First-principles data

Lu$_{2}$OS$_{2}$ [#14] by r2SCAN => volume 18.3 Å³ per atom
thortveitite-type indium disilicate by r2SCAN (remark: doubtful) => orientationally averaged effective hole mass (harmonic average) 2.272 m₀
MnFeCo2Ni [Fmm2] by vdW-DF2 => D(E) averaged from about 0.2 eV below to about 0.2 eV above E$_{F}$ 1.535 states/eV per atom, spin polarization around the Fermi energy -19.63 %, highest spin magnetic moment among all atomic sites 2.061 μ_B
CdCu2ZnO4 [Pmmm] by TASK => D(E) averaged from about 0.2 eV below to about 0.2 eV above E$_{F}$ 0.406 states/eV per atom
half-Heusler ScNiSb by PBEsol => G$_{Hill}$ 73.87 GPa, modulus of elasticity (Hill average) 182.8 GPa, C11 219.8 GPa, C12 64.00 GPa, C44 71.29 GPa
Sb$_{4}$S$_{3}$Se$_{2}$Te [#156], -0.75% uniaxial strain along [1-100] by HSE06+D3 => ⟨ε$_{⊥}$⟩ 0.244 %
C$_{3}$F$_{6}$ [#2], at 2 GPa by HSE06+D3(BJ) => computed energy gap 6.61 eV
Sc$_{5}$Ru$_{4}$Ga [#123] by r2SCAN (remark: doubtful) => D(E) averaged from about 0.2 eV below to about 0.2 eV above E$_{F}$ 0.592 states/eV per atom